Computed values

silicon (100)-(2×1) with a single fluorine on each dimer atom, etch step (*Ge)SiF3 + F(g) → *Ge• + SiF4(g) (F• breaking the last Si-Ge back bond, from the Si side; once the site has reacted with 2 F2; Ge in place of two of the site's Si neighbours), periodic surface cell, 1.18 nm² in area by r²SCAN+rVV10 (remark: this method missed its lab check on barriers; no saddle was found; semilocal DFT tends to lower or remove radicals' barriers) => energy barrier from the start of the reaction path 0.00 eV
monoclinic HfO₂ in P2₁/c, Pb_Hf, spin magnetic moments of 1 and 0 μB in charge states -1 and -2, respectively by r2SCAN (remark: one charge is never the lowest (negative U); the host also self-traps holes; such barriers missed their lab check, and real ones can be far lower) => classical hole capture barrier at charge -2 from the configuration coordinate diagram 0.72 eV, Eb (Marcus), hole capture, q = -2 0.55 eV
anosovite-type Ta₃N₅, Hf_Ta, substitutional on Wyckoff letter c (multiplicity 4), nitrogen coordination number 6, mean neighbour distance 2.08 Å by DD-RSH-CAM (remark: this method missed its lab check) => highest stable charge state 3 e, lower limit of the stable charge states -1 e
TMCS adsorbed on a bare TiN(100) surface, non-dissociative adsorption, θ = 0.86 nm⁻² by r²SCAN+rVV10 (remark: this method missed its lab check; at best metastable, as a reacted form is lower in r2SCAN+rVV10) => energy of adsorption, negative when adsorption is favorable -0.70 eV
Pca2₁ ZrO₂ with 18.8% Tm on cation sites, compensated by vacancies on 4.69% of O sites, cell and ions relaxed to zero stress, single Zr₂₆Tm₆O₆₁ SQS cell by LDA (remark: not checked against measurements; the polar phase is strongly distorted) => a-axis lattice parameter 5.168 angstrom, b 5.081 angstrom, c lattice parameter 5.088 angstrom
bare W(110), reaction [C4H7O]* + Mo(CO)6 → [C4H7O]Mo(CO)5* + CO at a full inhibitor layer of butanal (bound by butanal → C4H7O* + ½ H2; 4.0 per nm²), 1.48 nm² cell, gas at 10 Pa by transition-state theory on r²SCAN+rVV10 (remark: not checked against measurements; from a constrained structure, not a true saddle; the separated products may be too high; with estimated vibrations) => common logarithm of the net per-site reaction rate in s⁻¹ at 150 °C, competition from other reactions ignored -19.9, common logarithm of the net per-site reaction rate in s⁻¹ at 250 °C, competition from other reactions ignored -16.6, common logarithm of the net per-site reaction rate in s⁻¹ at 350 °C, competition from other reactions ignored -14.3
alpha-GeTe in R3m, Li on Ge's site by DD-RSH-CAM => shortest Li–Te separation, defect charge -1 2.83 angstrom, magnitude of the Li displacement from its lattice site for defect charge -1 0.04 angstrom
4H-SiC(0001), with one OH on each top Si atom, reacted Zr(NMe2)4 (turned into C8H26N4Zr (with H2 from the slab, on O)), coverage 1.02 per nm² by r²SCAN on r²SCAN+rVV10 geometries (remark: an idealized termination; other products may be lower) => ΔE_vac (adsorbate-covered minus adsorbate-free surface) -0.76 eV